Rh (metallic rhodium) [Fm-3m, #225], Sb_Rh at the unstable stacking fault along the 1/6[11-2] slip path on (111) by PBEsol on r2SCAN geometries (remark: not checked against measurements) → segregation energy at the site closest to the fault plane (negative = bound) -0.218 eV
Si (silicon) [Fd-3m, #227], Te_Si at the ISF on the (111) plane, defect charge of 0 by r2SCAN (VASP) (remark: not checked against measurements) → segregation energy at the site closest to the fault plane (negative = bound) -0.165 eV, change in fault energy per 1% of sites, estimated for a dilute random solid solution -2.2 mJ/m²
Ru (ruthenium metal) [P6₃/mmc, #194], W_Ru at the unstable stacking fault along the 1/3[1-100] slip path on (0001) by PBEsol on r2SCAN geometries (remark: not checked against measurements; the reference site may not be converged) → segregation energy at the site closest to the fault plane (negative = bound) -0.110 eV
Au (gold) [Fm-3m, #225], Hf_Au at the ISF on the (111) plane by r2SCAN (VASP) (remark: not checked against measurements) → segregation energy at the site closest to the fault plane (negative = bound) 0.036 eV, E_seg at the most stable site near the fault, negative for binding 0.001 eV
SiC (silicon carbide) [P6₃mc, #186], Cu_i at the (0001) double Shockley stacking fault (2SSF) of type (6,2), 4H, Zhdanov sequence towards the Si face, q = +1 by HSE06 on r2SCAN geometries (VASP) (remark: not checked against measurements; uncertain by about 0.01 eV from the potential step across the fault) → energy of segregation from the guest's lower-energy side of the polar fault to its preferred site within or next to the fault (negative when bound) 0.006 eV
GaSb (gallium antimonide) [F-43m, #216], Ge substituting for Sb at the (110) antiphase boundary, defect charge of -1 by HSE06 on r2SCAN geometries (VASP) (remark: not checked against measurements) → segregation energy at the site closest to the fault plane (negative = bound) -0.123 eV
Ge [Fd-3m], P on Ge's site at the extrinsic stacking fault on (111), charge 0, with its carrier, as in a heavily doped crystal by PBEsol on rescaled r2SCAN geometries (VASP) (remark: not checked against measurements) → segregation energy at the site closest to the fault plane (negative = bound) -0.004 eV, E_seg at the most stable site near the fault, negative for binding -0.026 eV
BP [F-43m], S on P's site at the coherent twin boundary on (111), a rotation twin, charge +1 by PBEsol on rescaled r2SCAN geometries (VASP) (remark: not checked against measurements; uncertain by about 0.005 eV from the potential step across the fault) → dopant segregation energy at the site closest to the fault plane, taken from the side of the polar fault with the lower dopant energy, negative values meaning segregation is favored 0.060 eV, dopant segregation energy at the most favorable site near the fault, taken from the side of the polar fault with the lower dopant energy, negative values meaning segregation is favored -0.003 eV
C (carbon) [Fd-3m, #227], Li interstitial at the (111) coherent twin boundary, defect charge of +1 by DFT (r2SCAN) (remark: not checked against measurements) → defect–fault interaction energy at the energetically preferred fault site, negative if attractive -0.969 eV
Al(111) with one Al atom 2.4 Å below the surface replaced by Pt by RPBE on rescaled rev-vdW-DF2 geometries (remark: the same calculation in rev-vdW-DF2 missed its lab check on pure metals; reference state: run without spin, though it may be magnetic) → E_seg (vs. equivalent site 4.7 Å deep, negative when this site is preferred) 0.05 eV
Zr [P63/mmc], Zn on Zr's site at the I2 stacking fault on (0001) by DFT (r2SCAN) (remark: not checked against measurements) → segregation energy at the site closest to the fault plane (negative = bound) -0.111 eV, E_seg at the most stable site near the fault, negative for binding -0.145 eV
W [Im-3m], interstitial H at the coherent twin boundary on (112) by RPBE on r2SCAN geometries (remark: not checked against measurements) → defect–fault interaction energy at the energetically preferred fault site, negative if attractive -0.571 eV